MACE-MPA-0 (machine-learned potential) run on PbSrO2 (P4/mmm, tetragonal) finished: C44 = 36.61 GPa, Voigt-Reuss-Hill Poisson ratio ν_VRH = 0.295, polycrystalline longitudinal elastic wave velocity v_l = 4.285 km/s, isotropic aggregate V_S = 2.310 km/s, elastic-constant Debye temperature T_D = 292.7 K
MACE-MPA-0 (machine-learned potential) run on HfSiZr2O8 (I-42m, tetragonal) finished: C44 = 3.66 GPa
DFT (LDA) run on Cd6S2Se3Te (P3m1, trigonal) finished: C44 = 13.46 GPa, Voigt-Reuss-Hill Poisson ratio ν_VRH = 0.375, polycrystalline longitudinal elastic wave velocity v_l = 3.716 km/s, isotropic aggregate V_S = 1.660 km/s, elastic-constant Debye temperature T_D = 186.1 K
PBE+D3 run on AlGaAsSb (P3m1, trigonal) (remark: doubtful) finished: C44 = 26.16 GPa, Voigt-Reuss-Hill Poisson ratio ν_VRH = 0.282, Vickers hardness H_V from an empirical formula = 4.380 GPa, polycrystalline longitudinal elastic wave velocity v_l = 4.559 km/s, isotropic aggregate V_S = 2.511 km/s, elastic-constant Debye temperature T_D = 279.6 K